- tetragonal ordered Mg0.5Zn0.5S [No. 115]: SevenNet-0 (machine-learned potential) lowest optical phonon at the zone centre (negative if imaginary) 111.8 cm⁻¹
- SnGe6SeTe6 [Cm]: PET-OMat-S (machine-learned potential) lowest optical phonon at the zone centre (negative if imaginary) 28.69 cm⁻¹
- MnCoNi6 [P4/mmm]: PET-OMat-S (machine-learned potential) lowest optical phonon at the zone centre (negative if imaginary) 151.9 cm⁻¹
- monoclinic AlCl3 [No. 12], biaxial ε_∥ = -2%, (001) plane: PBE+D3(BJ) lowest optical phonon at the zone centre (negative if imaginary) 118.9 cm⁻¹, mean electronic relative permittivity 3.170
- LaYAl2O6 [R32], +2.4% uniaxial strain along [11-20]: PBEsol (remark: doubtful: the cells may differ in a second way, such as a distortion that only some of them made, so their differences needn't come from the stated change) lowest optical phonon at the zone centre (negative if imaginary) -86.41 cm⁻¹, mean electronic relative permittivity 4.511
- cubic TiTaNi4 [No. 216]: MACE-MPA-0 (machine-learned potential) lowest optical phonon at the zone centre (negative if imaginary) 56.88 cm⁻¹
- Hf2N2O [I4/mmm]: PBEsol lowest optical phonon at the zone centre (negative if imaginary) 170.7 cm⁻¹, mean electronic relative permittivity 5.413, long-wavelength refractive index (mean over directions) 2.326, birefringence (extraordinary less ordinary index) -0.437
- trigonal Zn2HgS2Te [No. 156]: PBEsol lowest optical phonon at the zone centre (negative if imaginary) 14.56 cm⁻¹
- CoPdGe2Si2 [R-3m]: SevenNet-l3i5 (machine-learned potential) lowest optical phonon at the zone centre (negative if imaginary) 60.76 cm⁻¹
- SiAs2O7 [P63/m]: PBE (remark: doubtful) lowest optical phonon at the zone centre (negative if imaginary) -43.79 cm⁻¹
- cubic AuZn3 [No. 221]: PET-OMAD-S (machine-learned potential) lowest optical phonon at the zone centre (negative if imaginary) 85.54 cm⁻¹
- tetragonal YGaAl2N4 [No. 111]: PBE lowest optical phonon at the zone centre (negative if imaginary) 167.3 cm⁻¹
- rock-salt PbS, [001] axis strained uniaxially by +0.75%: PBE lowest optical phonon at the zone centre (negative if imaginary) 39.12 cm⁻¹
- tetragonal Nb4Ir3P8 [No. 115]: PET-OMat-S (machine-learned potential) lowest optical phonon at the zone centre (negative if imaginary) -127.7 cm⁻¹
- cubic ordered Al0.75Ga0.25N [No. 221], at 16 GPa: PBEsol lowest optical phonon at the zone centre (negative if imaginary) 240.2 cm⁻¹
- hexagonal MoP, at 10 GPa: PBEsol lowest optical phonon at the zone centre (negative if imaginary) 432.8 cm⁻¹